We ran MACE-MPA-0+D3(BJ) (machine-learned potential) on Be₂AuGaSe₄ (space group I4̄2m, #121) and found that its elastic stiffness constant C44 is 20.86 GPa, its Poisson's ratio (Hill) is 0.370, its v_L (polycrystal) is 4.051 km s⁻¹, its transverse sound velocity v_t of the polycrystalline aggregate is 1.838 km s⁻¹ and its θ_D from elastic constants is 225.9 K.
When CdZn₆S₇ (space group R3m, #160) is calculated with Stillinger-Weber (force field), the elastic stiffness constant C44 is 23.74 GPa, the Poisson's ratio (Hill) is 0.346, the v_L (polycrystal) is 5.160 km s⁻¹, the transverse sound velocity v_t of the polycrystalline aggregate is 2.503 km s⁻¹ and the θ_D from elastic constants is 306.2 K.
We ran PET-OMat-S (machine-learned potential) on HfV₂N (space group P4/nmm, #129) and found that its elastic stiffness constant C44 is 52.97 GPa, its Poisson's ratio (Hill) is 0.321, its v_L (polycrystal) is 5.714 km s⁻¹, its transverse sound velocity v_t of the polycrystalline aggregate is 2.931 km s⁻¹ and its θ_D from elastic constants is 416.9 K.
When GaAl4As4Bi (space group I-4m2) is calculated with PET-OMat-S (machine-learned potential), the elastic stiffness constant C44 is 43.78 GPa, the Poisson's ratio (Hill) is 0.248, the v_L (polycrystal) is 4.781 km s⁻¹, the transverse sound velocity v_t of the polycrystalline aggregate is 2.766 km s⁻¹ and the θ_D from elastic constants is 311.1 K.
We ran PET-OMat-S (machine-learned potential) on MnFeZn4 (space group P4/mmm) and found that its elastic stiffness constant C44 is 59.49 GPa, its Poisson's ratio (Hill) is 0.320, its v_L (polycrystal) is 4.369 km s⁻¹, its transverse sound velocity v_t of the polycrystalline aggregate is 2.248 km s⁻¹ and its θ_D from elastic constants is 314.0 K.
We ran PET-OMat-S (machine-learned potential) on AlSc₃Ru₂ (space group P4/mmm, #123) and found that its elastic stiffness constant C44 is 49.27 GPa, its Poisson's ratio (Hill) is 0.301, its v_L (polycrystal) is 5.523 km s⁻¹, its transverse sound velocity v_t of the polycrystalline aggregate is 2.944 km s⁻¹ and its θ_D from elastic constants is 376.4 K.
We ran PET-OMat-S (machine-learned potential) on Ti2NiAl3 (space group R-3m) and found that its elastic stiffness constant C44 is 88.63 GPa, its Poisson's ratio (Hill) is 0.218, its v_L (polycrystal) is 7.492 km s⁻¹, its transverse sound velocity v_t of the polycrystalline aggregate is 4.501 km s⁻¹ and its θ_D from elastic constants is 601.5 K.
We ran rVV10 on Li₂ReBr₆ (space group R3̄, #148) (remark: not the ground state) and found that its elastic stiffness constant C44 is 6.74 GPa, its highest Γ-point phonon frequency of the simulation cell is 258.5 cm-1, its maximum local spin moment is 2.122 μ_B and its Poisson's ratio (Hill) is 0.272.